| Compound | Case | Functional | Remark | Se 3d binding-energy shift from the defect-free crystal in the initial-state approximation (average of 4 atoms 2.4 Å from the defect center) [eV] | W 4f binding-energy shift from the defect-free crystal in the initial-state approximation (average of 2 atoms 2.5 Å from the defect center) [eV] | Se 3d binding-energy shift from the defect-free crystal in the initial-state approximation (average of 2 atoms 3.3 Å from the defect center) [eV] | Se 3d binding-energy shift from the defect-free crystal in the initial-state approximation (average of 2 atoms 3.4 Å from the defect center) [eV] | W 4f binding-energy shift from the defect-free crystal in the initial-state approximation (average of 2 atoms 3.4 Å from the defect center) [eV] | W 4f binding-energy shift from the defect-free crystal in the initial-state approximation (average of 2 atoms 4.2 Å from the defect center) [eV] |
|---|---|---|---|---|---|---|---|---|---|
| 2H-Se$_{2}$W | hydrogen-niobium pair (H$_{\mathrm{i}}$–Nb$_{\mathrm{W}}$), 2H stacking, cell parameters taken from experiment, defect charge 0 | r2SCAN meta-GGA | such values missed their lab check, which had only other elements | -0.15 | 0.29 | 0.14 | -0.24 | -0.05 | -0.10 |